Calculated properties

| formula | symmetry | method | result |
|---|---|---|---|
| monoclinic CaAg2CuF6 | P21/c | r²SCAN | Pugh's ductility index (B/G) 3.67; longitudinal wave velocity 4.33 km s⁻¹; transverse sound velocity 1.94 km s⁻¹; mean acoustic wave velocity 2.18 km s⁻¹; TD 271 K; lower limit of lattice thermal conductivity 0.79 W/m-K |
| Li3Mg2SbO6 | C2/m | r²SCAN | NN Sb–O separation 1.99 Å; NN Mg–O separation 2.08 Å; NN Li–O separation 2.14 Å |
| tetragonal BaPd2As2 | P4/nmm | r²SCAN | electric field gradient Vzz at Ba -0.61 ×10²¹ V/m²; ηQ(Ba) 0.00; Ba quadrupolar coupling constant CQ (absolute value) 3.45 MHz; highest zero-field quadrupole resonance frequency of the Ba nuclei 1.73 MHz |
| orthorhombic Sr5In2As6 | Pbam | r²SCAN+rVV10 | ΔEf -1.15 eV atom⁻¹ |